{"formula": "GaN (0001) face covered with adsorbed hydrogen", "case": "neutral Sb atom on N's site, H-covered to 0.75 monolayer, 1.05 nm² periodic surface cell", "xc": "RPBE//r2SCAN+rVV10", "remark": "r2SCAN+rVV10 missed its lab check; includes a rearrangement of the surface", "segregation energy from the sixth atomic layer to the fourth atomic layer (negative if favourable) [eV]": -0.58}